DFT results

Q: What does LDA give for orthorhombic HfPb2GeO8 (space group Cmm2)?
A: The CBM effective mass is 0.20 m₀.

Q: What does PBEsol give for orthorhombic Al5N3O3 (space group Pmm2) (remark: doubtful)?
A: The CBM effective mass is 0.52 m₀.

Q: What does r2SCAN give for Mg2Cd2Zn2Te5Se (space group Pm)?
A: The CBM effective mass is 0.14 m₀.

Task: estimate the r2SCAN result for AlNbO4 (space group I41md).
Answer: CBM effective mass 2.00 m₀

Q: What does r2SCAN give for BeCdSe2 (space group Pmc21)?
A: The CBM effective mass is 0.17 m₀.

Q: What does r2SCAN give for cubic aluminum orthovanadate (space group Fd-3m)?
A: The CBM effective mass is 2.86 m₀.

Task: estimate the r2SCAN+rVV10 result for orthorhombic sodium tin bromide (space group Cmc21).
Answer: CBM effective mass 0.58 m₀

Q: What does revTPSS give for orthorhombic Cs2InSb (space group Amm2) (remark: doubtful)?
A: The CBM effective mass is 0.48 m₀.

Q: What does mBEEF give for rhombohedral ZnAlInTiO6 (space group R3) (remark: doubtful)?
A: The CBM effective mass is 1.03 m₀.

Q: What does r2SCAN give for rhombohedral Ag8SF6 (space group R-3)?
A: The CBM effective mass is 0.36 m₀.

Q: What does PBEsol give for tetragonal K5AuO2Te (space group P4/mmm)?
A: The CBM effective mass is 0.93 m₀.

Q: What does PBEsol give for rhombohedral Cd3Zn2S4Te (space group R3m) (remark: doubtful: the gap is so narrow that the bands may be inverted)?
A: The CBM effective mass is 0.10 m₀.

Task: estimate the BLYP result for monoclinic KNa3S4O10 (space group Pm).
Answer: CBM effective mass 1.80 m₀

Q: What does PBEsol give for NaLi2Sb (space group R3m)?
A: The CBM effective mass is 0.14 m₀.

Task: estimate the r2SCAN result for MgHg2ZnTe4 (space group R3m).
Answer: CBM effective mass 0.05 m₀

Q: What does WC give for tetragonal Cs3KPt2H4 (space group P-4m2)?
A: The CBM effective mass is 0.57 m₀.